PBEsol on HSE06 geometries run on monoclinic hafnium oxide, oxygen-site carbon neighboring hafnium-site tantalum, charge 0, spin 1/2, on the O site with 4 Hf at a mean 2.20 Å, about C1 symmetry, nucleus: Ta with 6 O at 1.96 to 2.26 Å and 1 C at 2.03 Å, part of the defect, 2.03 Å from the atom with the most spin (remark: transition-metal guests' couplings missed their lab check; this charge is never the stable one; the PAW potential made test molecules' isotropic parts too large; the isotropic part lacks core polarization) finished: isotropic part a_iso of the ¹⁸¹Ta hyperfine tensor = -59.1 MHz